DFT results

- Ba2Cu3AlGe4 (space group P-4m2): r2SCAN meta-GGA (ρλ)_max (worst transport axis) 48.4 ×10⁻¹⁶ Ω m²
- Zn2AuCuMg2Sc2 (space group No. 115): r2SCAN meta-GGA Zn 3d electron count per atom (filled states) 10, centre of gravity of the occupied Zn 3d states with respect to the Fermi energy -7.43 eV
- LaCN2F (space group No. 63): r2SCAN meta-GGA stiffness coefficient c11 162 GPa, stiffness coefficient c12 93.3 GPa, stiffness coefficient c13 86.5 GPa, stiffness coefficient c22 149 GPa, stiffness coefficient c23 69.9 GPa, stiffness coefficient c33 141 GPa
- Y2CeRb3S6 (space group No. 12): r²SCAN+rVV10 average volume per atom 27.9 Å³/atom